Simulation summary

SevenNet-0 (machine-learned potential) run on As1 Sb1 Se2 U2 [P-4m2, no. 115], 1 + 1 superlattice finished: formation enthalpy = -0.9 eV atom⁻¹
OFR2 run on intermetallic Ti4CrWAl4 [P4/m, no. 83] (remark: doubtful: it includes the strain energy of another functional's geometry) finished: formation enthalpy = -0.2 eV atom⁻¹
DFT (r2SCAN) run on GdLuO3 [P-3m1], 2 + 2 superlattice finished: formation enthalpy = -3.8 eV atom⁻¹
rVV10 run on FeCoPt6 [R-3m], 2 + 2 superlattice finished: formation enthalpy = -0.1 eV atom⁻¹